Computed values

Within DFT (r2SCAN), monoclinic Cu1 Se3 Ti1 Tl1 [P2_1/m, monoclinic] is found to have an E_form of -0.87 eV atom⁻¹.

monoclinic Cr3 Se8 Sn2 [C2/m, monoclinic] was studied in WC (remark: doubtful: it includes the strain energy of another functional's geometry), where its E_form equals -0.45 eV atom⁻¹.

Within PET-OMat-S (machine-learned potential), Mn2SeTe [Cm] is found to have an E_form of -0.21 eV atom⁻¹.

Within DFT (LDA), Hf2SSe3 [Fmm2] (remark: doubtful: it includes the strain energy of another functional's geometry) is found to have an E_form of -1.09 eV atom⁻¹.

trigonal Ge1 Sc2 Te1 [P-3m1, trigonal] was studied in DFT-PBEsol, where its E_form equals -0.95 eV atom⁻¹.

Within DFT (r2SCAN), tetragonal Hf1 N4 Nb1 V2 [P4/mmm, tetragonal] is found to have an E_form of -1.43 eV atom⁻¹.

Within TPSS, rhombohedral stannic selenide [R-3m, rhombohedral] (remark: doubtful: it includes the strain energy of another functional's geometry) is found to have an E_form of -0.38 eV atom⁻¹. Experimentally, SnSe2 (P-3m1) has a formation enthalpy of -124.7 kJ/mol (298 K).

tetragonal Fe3 Ru1 Ta4 [P4/mmm, tetragonal] was studied in DFT-PBEsol, where its E_form equals -0.21 eV atom⁻¹.

triclinic Au2 Nb3 V1 [P-1, triclinic] was studied in hybrid DFT (HSE06) (remark: doubtful: it includes the strain energy of another functional's geometry), where its E_form equals -0.10 eV atom⁻¹.

Within DFT-PBEsol, orthorhombic lanthanum scandium oxide [Imma, orthorhombic] is found to have an E_form of -3.63 eV atom⁻¹.

Within DFT-PBEsol, tetragonal Ba1 Co2 Si2 [I4/mmm, tetragonal] is found to have an E_form of -0.53 eV atom⁻¹.

Within DFT (r2SCAN), Ti5Co2 [C2/c] is found to have an E_form of -0.15 eV atom⁻¹.

Co3Ni5Si4 [P3m1] was studied in DFT-PBEsol, where its E_form equals -0.55 eV atom⁻¹.

Within DFT (r2SCAN), orthorhombic Co4 Pt1 Rh3 [Pmm2, orthorhombic] is found to have an E_form of -0.02 eV atom⁻¹.

Within rev-vdW-DF2, trigonal Pt4 S1 Se9 W1 [P3m1, trigonal] is found to have an E_form of -0.34 eV atom⁻¹.

Within MS2, tetragonal Cl2 Cs1 I1 Li2 [I-42m, tetragonal] (remark: doubtful: it includes the strain energy of another functional's geometry) is found to have an E_form of -1.81 eV atom⁻¹.

HfTiGe2O8 [C2/m] was studied in DFT (r2SCAN), where its E_form equals -2.70 eV atom⁻¹.

tetragonal Ge1 In2 O1 [I-42d, tetragonal] was studied in SevenNet-l3i5 (machine-learned potential), where its E_form equals -0.47 eV atom⁻¹.

triclinic C7H5Cl2NO2 [P-1, triclinic] was studied in rVV10, where its E_form equals -0.27 eV atom⁻¹.

Within PET-OMat-S (machine-learned potential), rhombohedral Co4 Ga3 Mg1 [R-3m, rhombohedral] is found to have an E_form of -0.23 eV atom⁻¹.

Within rev-vdW-DF2, Hf2SnSe6 [C2/m] is found to have an E_form of -0.97 eV atom⁻¹.

HfCuGeSi [P4/nmm] was studied in WC (remark: doubtful: it includes the strain energy of another functional's geometry), where its E_form equals -0.48 eV atom⁻¹.

monoclinic Ag2 Hf1 S8 Y2 Zr1 [C2/m, monoclinic] was studied in hybrid DFT (HSE06), where its E_form equals -1.64 eV atom⁻¹.

orthorhombic As1 Cd1 Eu2 Sb1 [Cmc2_1, orthorhombic] was studied in DFT-PBEsol, where its E_form equals -0.93 eV atom⁻¹.

trigonal Cu2 In1 Sn1 [P-3m1, trigonal] (P-3m1-type order, 25% pairs of dissimilar atoms) was studied in BEEF-vdW (remark: doubtful: it includes the strain energy of another functional's geometry), where its E_form equals 0.06 eV atom⁻¹.

rhombohedral Cu4 Pt3 [R3m, rhombohedral] was studied in DFT (r2SCAN), where its E_form equals -0.09 eV atom⁻¹.

Within DFT (r2SCAN), tetragonal Mg1 Pd4 Pt4 [I4/mmm, tetragonal] is found to have an E_form of -0.28 eV atom⁻¹.

Within DFT-PBEsol, Ga3BN2P2 [P3m1] is found to have an E_form of 0.13 eV atom⁻¹.

Fe5S6 [P-31c] was studied in PET-OMat-S (machine-learned potential), where its E_form equals -0.35 eV atom⁻¹.

Zr4Co7Ge6 [Im-3m] was studied in DFT (r2SCAN) (remark: doubtful: it includes the strain energy of another functional's geometry), where its E_form equals -0.55 eV atom⁻¹.

monoclinic Hg1 Mg2 S4 Zn1 [Cm, monoclinic] was studied in DFT (r2SCAN), where its E_form equals -1.11 eV atom⁻¹.

Within DFT (r2SCAN), hexagonal Cu1 Ge1 La3 S7 [P6_3, hexagonal] is found to have an E_form of -1.83 eV atom⁻¹.